Computed values

Formula, Case, Functional, Remark, Result
As replacing Ga near the interface of Al2O3 on As-terminated GaAs(001), "2.5 Å into GaAs from interface 2, lower As-terminated (001) GaAs against Al2O3, site bonded to 4 As", HSE06, one site in one model; a metastable level; this method missed its lab check, vertical level above valence band of GaAs (charge +2 to +1) 0.43 eV; relaxation energy after the vertical transition (charge +2 to +1) 0.31 eV; vertical level above valence band of GaAs (charge +1 to +2) -0.16 eV; relaxation energy after the vertical transition (charge +1 to +2) 0.28 eV; mass-weighted displacement ΔQ between the charge states (+2/+1) 4.3 amu^½ Å
interstitial H in the near-interface region of the HfO2/Ga-terminated GaAs(001) system, "0.1 Å into the amorphous HfO2 from interface 2, the lower cation-terminated (001) face of GaAs against HfO2, bonded to 1 O at charge +1, bonded to 1 Ga + 1 Hf at charge -1", HSE06, "one site in one model; one charge is only metastable; the H stays a proton, with its electrons on the stack's own atoms; this method missed its lab check; includes rebonding", vertical level above valence band of GaAs (charge 0 to +1) 0.18 eV; relaxation energy after the vertical transition (charge 0 to +1) 1.33 eV; mass-weighted displacement ΔQ between the charge states (+1/0) 11.4 amu^½ Å